First-principles data

Q: What does r2SCAN on r2SCAN+rVV10 geometries give for a C atom (in C4H12NSi; bonded to 3 H and Si; one of 2 alike) of the adsorbed product of the step SiMe2(NMe2)2 → SiMe2(NMe2)* + NMe2* on bare TiN(100) (coverage 0.86 per nm²) (remark: the product may have lower forms)?
A: The ground-state q_Bader(C) is -0.70 e and the highest minus lowest initial-state C 1s core-level shift (CLS) among like atoms is 0.20 eV.